| formula | case | method | remark | ¹¹⁵In C_Q [MHz] |
|---|---|---|---|---|
| amorphous In-Zn-O with In:Zn = 1:1 | In atom (bonded to 6 O at 2.10 to 2.31 Å), quenched structure 4, no defects | HSE06 on r2SCAN geometries | such values missed their lab check, which had only other elements; a learned potential made the glass | 271 |